Computed values

compound	symmetry	system	method	calculated E_gap [eV]
(110) half-Heusler ZrIrAs surface	F-43m	4.3 Å film	HSE06	0.4
Bi2SbGaTe6	Pm	2D slab, 2 layers	r2SCAN+rVV10	0.2
NbNi3	R-3m	-	HSE12	0.0
(010) Cu2HgGeS3Te surface	Cm	4.0 Å film	HISS+SOC	2.5
ε1-Cu3Ge	Pmmn	(100) surface, 10.4 Å film	WC	0.0
(010) Pb5S3Te2 surface	R-3m	4.3 Å film	LDA	1.3
CaScSb	I4/mmm	-	r2SCAN-L	0.0
NaLiO2	P-6m2	-	r2SCAN50	7.7